{"formula": "Pmmn Ag3Sn(100) on Immm CsO(011)", "xc": "r2SCAN+rVV10 with HSE06 band edges", "remark": "this method failed a lab check: a barrier's change between two metals on one substrate", "electron barrier [eV]": 2.48, "hole barrier [eV]": 0.744}